Computed values

With HSE06+BSE, we obtain for Cl3F in #36 (under 4 GPa) a binding energy E_bind of the lowest momentum-direct exciton of 2.175 eV and an energy of the first bright exciton of 3.429 eV.
With hybrid DFT (HSE06), we obtain for gallium(III) telluride in #109 ((001) biaxial strain, ε∥ = +1.5%, ε⊥ = 0) a theoretical direct gap Eg,dir of 1.918 eV.